formula; space group; system; method; remark; result
beta-Si3N4 (0001) with 6.0 OH and 6.0 NH groups per nm²; -; reaction O-H* + Ru(EtCp)(dmpd) → O-Ru(EtCp)* + Hdmpd (Ru(EtCp)(dmpd) = (2,4-dimethylpentadienyl)(ethylcyclopentadienyl)ruthenium), 1.50 nm² surface unit cell, gas-phase pressure of 10 Pa; transition-state theory on r2SCAN+rVV10; "not checked against measurements; the slab has a lower form"; "Arrhenius activation energy of the gaseous product's desorption step, 250 °C 1.57 eV; log10 of the product desorption prefactor in s⁻¹ (250 °C) 20.9; base-10 logarithm of the product desorption rate constant in s⁻¹ at 250 °C 5.8"
amorphous SiO2 of ordinary density, built by bond switching; -; one CO2 molecule, at one cell's bottleneck, in a ring of 8 Si and 8 O atoms, centred 2.42 Å from the nearest atom of the undisturbed glass, closest contact O to O 2.63 Å; PBE0-D3(BJ) on r2SCAN+rVV10 geometries; "not checked against measurements; the glass is a bond-switching model"; "permeation activation energy E_P (maximum along the most favorable pathway through the glass, measured from the free gas) 0.20 eV; activation energy for diffusion, from the most stable site to the top of the easiest path through the glass 0.68 eV"
gaseous Ni(CO)(CNMe); -; name: carbonyl(methyl isocyanide)nickel; ωB97M-V//ωB97X-D3(BJ); -; cation relaxation energy (E_relaxed − E_neutral geometry) -0.27 eV
Cr-doped zinc-blende AlN (16.7% of cations replaced); -; 0 GPa, Al40Cr8N48 quasirandom supercell, single configuration; PBEsol; not checked against measurements; a-axis lattice parameter 4.387 Å
gaseous MoCl2⁻; -; anion of: molybdenum dichloride; ωB97M-V//ωB97X-D3(BJ); -; 2S+1 (ground state) 6
InGaZnO4 with an amorphous structure; -; O atom (neighbours Zn at 1.97 Å (which has 4 O), Zn at 2.03 Å (4 O), In at 2.11 Å (6 O), In at 2.19 Å (6 O)), defect-free quenched configuration #1, spectral broadening 1 eV, measured ZnO peak used as the energy calibration standard; r2SCAN with half a core hole; "such values missed their lab check; a learned potential made the glass"; "X-ray absorption onset E_onset at the O K edge (0.25 Mb criterion) 531.49 eV; O K-edge absorption centroid position in the 528–548 eV window 538.81 eV; location of the 1st of 3 maxima in the O K-edge absorption cross-section 533.7 eV; O K-edge XAS peak position (peak 2 of 3) 538.8 eV; O K-edge absorption peak energy (3rd of 3 peaks) 542.2 eV"
amorphous Si2N2O with 1.7 NH2, 3.4 OH and 3.4 NH per nm²; -; reaction O-H* + PCl3 → O-PCl2* + HCl, 1.18 nm² cell, gas at 10 Pa; transition-state theory on HSE06-D3(BJ)//r2SCAN+rVV10; "r2SCAN+rVV10 missed its lab check on sticking probabilities; its edge-sharing tetrahedra may be unusually reactive; one patch of a glass that a learned potential made; the adsorbed by-product has given its proton to another atom; the slab has a lower form; with estimated vibrations"; "log10(r_net / s⁻¹) per site at 150 °C, competing reactions neglected -7.3; log10(r_net / s⁻¹) per site at 250 °C, competing reactions neglected -6.1; log10(r_net / s⁻¹) per site at 350 °C, competing reactions neglected -5.3; log10(r_net / s⁻¹) per site at 450 °C, competing reactions neglected -4.7"
gas-phase reaction Co(acac)(C4H6) → Co(C4H6) + acac; -; C4H6: butadiene, acac: acetylacetonato; ωB97M(2)//PBE0-D3(BJ); "not checked against measurements; a ground state's spin is unsure"; bond strength as the dissociation enthalpy at T = 298 K 456.1 kJ mol⁻¹
zinc-blende SiGe; F-43m; B on Ge's site next to a vacancy of Si, an ordered alloy, charge -1, spin 1, about C3v symmetry, nucleus: Si with 4 Ge at 2.40 to 2.42 Å, 2.42 Å from the atom with the most spin, mean of 3 alike; DD-PBE0 on HSE06 geometries; "the ground state is unsure; the isotropic part lacks core polarization"; "²⁹Si a_iso -4.28 MHz; A_dip(²⁹Si) (A∥ = A_iso + 2A_dip) -1.09 MHz"
amorphous In-Ga-Zn oxide (In:Ga:Zn = 1:1:2); -; "Zn atom (bonded to 4 O; 2.72 Å from the defect) at an O vacancy holding one H (charge -1; as H on metal; the missing O was bonded to 1 In and 2 Zn; nearest metals Zn at 1.6 Å, Zn at 1.9 Å, In at 2.0 Å, Zn at 3.0 Å and Zn at 3.1 Å)"; LAK on r2SCAN geometries; "such values missed their lab check; a learned potential made the glass; it may ionize in a larger cell; metals trap two of the electrons, and in HSE06 such forms are almost never as stable as charge +1"; ⁶⁷Zn quadrupolar coupling constant C_Q -35.5 MHz
anatase phase of TiO2; -; (101) thin film, +2% in-plane biaxial strain, C2/m, in the ideal anatase cell setting; PBEsol on r2SCAN+rVV10 geometries; this method missed its lab check; "electronic dielectric constant along a 7.05; high-frequency relative permittivity ε_∞ in the b direction 6.66; high-frequency relative permittivity parallel to the c axis 6.30"
O vacancy in an Mo(110)–m-HfO2(010)–Mo(110) sandwich containing 5.6 surplus O atoms per nm²; -; interface 1, m-HfO2 side, 9.8 Å from the electrode's surface plane, site bonded to 3 Hf, 9.4×10¹³ /cm²; HSE06; "one site in one model; not checked against measurements"; "formation energy at the metal gate Fermi level, chemical potential from O2 molecules 6.57 eV; energy change on transferring O from this site to an interstitial site within the gate metal (negative if favorable) 6.07 eV; segregation energy of this site's O to the nearer interface (negative = segregation favored) 2.89 eV"
a Ga dangling bond (backed by three N) near the interface of SiO2 on the polar faces of GaN; -; 0.7 Å into the GaN from interface 1, the Ga face, (0001), of GaN against SiO2, total charge 0, reaction: Ga• + H2 → Ga-H + H; HISS; "one path at one site in one model; the released atom ends up bonded, not free; more than one step, with one saddle converged; not checked against measurements"; ΔE_TS vs. DB⁰ + H2(g) 1.19 eV
SiCl adlayer on the Ni(111) surface; -; simulation cell of 0.85 nm² in the surface plane; r2SCAN+rVV10//rev-vdW-DF2; "not checked against measurements; a forced packing, past saturation; lies above a mixture of thinner and denser layers in rev-vdW-DF2"; average formation energy per adsorbate at a coverage of 11.8 nm⁻², relative to gas-phase SiH4, HCl and H2 -1.36 eV
rutile TiO2 with 1 Ti replaced by Ge in a supercell of 8 formula units; -; (110) film clamped to the lattice of SnO2, space group P1, the ideal rutile cell's axes a ≤ b, single domain at 0 K and fixed strain; r2SCAN+rVV10 with PBEsol's Born charges and ε∞; "this method missed its lab check; for one orientation of the dopants; the cell is polar, so this may be a frozen ferroelectric's response; r2SCAN+rVV10 missed a lab check of how strain shifts anatase's soft mode; undoped rutile TiO2 comes out much too soft"; "out-of-plane polarization change ΔP_⊥ under a field of 1 MV/cm applied in the softer sense 6.39 μC cm⁻²; energy stored per unit volume at a through-thickness field of 1 MV/cm of the softer polarity 3.30 J/cm³"
3C-SiC (space group F-43m) doped with 1.8×10²¹ cm⁻³ As occupying 3.7% of the Si sites; -; neutral dopants on a regular lattice, r2SCAN cell of the dopant-free crystal, SOC off; LAK on r2SCAN geometries; the same calculation in HSE06 missed its lab check; theoretical doping-induced band gap change between the host-like band edges -0.052 eV